Simulation summary

MnFe5In4 in P4/mmm by PBEsol => formation energy from the elements 0.26 eV/atom
SnCuPtSc in F-43m by PBEsol (remark: without LO-TO splitting) => highest optical phonon frequency at Γ 221 cm^-1
Co4TaTi3Si4 in Pmm2 by MACE-MPA-0 (machine-learned potential) => Voigt–Reuss–Hill shear modulus 62.36 GPa, E_Hill 168.1 GPa, VRH Poisson's ratio 0.348, polycrystalline longitudinal sound velocity 6.087 km/s, polycrystalline transverse sound velocity 2.942 km/s, Debye temperature from elastic constants 419.6 K
Mg2SnS2Te in P3m1 by SevenNet-0 (machine-learned potential) => formation energy from the elements -0.89 eV/atom
oxygen (O) in P4_2/mnm, 8 GPa by HSE06+D3 => a-axis length 3.958 Å, length of lattice vector c 3.066 Å, ρ 2.213 g/cm^3, mean distance to the closest neighbouring atom 1.204 Å, minimum first-shell distance around O 1.204 Å, maximum first-shell bond length around oxygen 1.204 Å [experimental value: O (solid) at ambient pressure: density 1.568 g/cm³ (0 K)]
stannite-type silver zinc tin sulfide by PBEsol (remark: doubtful: the gap is so narrow that the bands may be crossed or inverted) => computed band gap 0.12 eV
MgSr2BaTe4 in Imma by HSE06 => formation energy from the elements -1.64 eV/atom
AuCuRb2C4 in P4/mmm by PBEsol => formation energy from the elements 0.32 eV/atom
Sc5SiSeS3 in Cm, under biaxial strain of -3.6% in the (010) plane by PET-OMat-S (machine-learned potential) => strain energy per atom 39.11 meV per atom, average in-plane normal stress (+ tensile, − compressive) -10.14 GPa
MoNi2Ge2Si4 in C222, with the lattice vectors of Ti2MoGe2Si4 by r2SCAN => mean distance to the closest neighbouring atom 2.408 Å, avg. NN distance at the Ni site (10 neighbors) 2.678 Å
BaCrS2 in P4/nmm by PBEsol => mean density of states in a window of roughly ±0.2 eV centred on E_F 0.149 states/eV per atom, spin polarization near E_F 59.22 %, maximum site-projected spin moment 3.348 Bohr magnetons, MAE (positive for easy axis) 0.060 meV per atom, magneto-crystalline anisotropy energy (MAE) per volume (positive values favour an easy axis) 0.418 MJ/m³, orbital part of the moment on the most strongly magnetic element -0.021 Bohr magnetons
AgAu3Hg4S4 in P-1 by PBEsol => computed E_g (direct) 0.429 eV
CoRuAcO6 in P-31m by optPBE-vdW => maximum site-projected spin moment 0.734 Bohr magnetons
MnCo2Al in Fm-3m by r2SCAN => mean density of states in a window of roughly ±0.2 eV centred on E_F 0.568 states/eV per atom, mean carrier speed at the Fermi energy 1.893 10⁵ m/s, spin polarization near E_F 30.94 %, Voigt–Reuss–Hill shear modulus 117.4 GPa, E_Hill 293.4 GPa, C11 286.1 GPa
ZnFe5 in Cmmm by PBEsol => a-axis length 3.965 Å, b-axis lattice constant 11.85 Å, length of lattice vector c 2.876 Å, ρ 8.468 g/cm^3, mean distance to the closest neighbouring atom 2.424 Å
Mg3S2Se in R3m by r2SCAN => electron band mass 0.26 m0
InTi4C2O in P-6m2 by AM05 => mean density of states in a window of roughly ±0.2 eV centred on E_F 0.366 states/eV per atom
C5H10N2Te2 in C2/c, 2 GPa by LDA => electron band mass 1.43 m0
Pt4CoCuAl6 in I4/mmm, +1% biaxial strain in the (001) plane by PET-OMAD-S (machine-learned potential) => cell volume per atom 13.7 Å³ per atom
GaBa2O3Br in P4/nmm, with the lattice vectors of Ba2InO3Br by PBEsol => computed E_g (direct) 1.599 eV
chromium diboride (CrB2) in R-3m by optB88-vdW (remark: doubtful: it includes the strain energy of another functional's geometry) => formation energy from the elements -0.40 eV/atom [experimental value: CrB2 (P6/mmm): formation enthalpy -130 kJ/mol (298 K)]
Y2ZnAl in P4/mmm by MS1 => formation energy from the elements -0.43 eV/atom
AlGa2NAs2 in P-3m1 by PBEsol => mean density of states in a window of roughly ±0.2 eV centred on E_F 0.349 states/eV per atom
Si3P4 in P-43m, with the lattice vectors of Si3As4 by PET-OMat-S (machine-learned potential) => Voigt–Reuss–Hill shear modulus 37.39 GPa, E_Hill 82.73 GPa, C11 73.09 GPa, C12 15.99 GPa, C44 44.79 GPa, VRH Poisson's ratio 0.106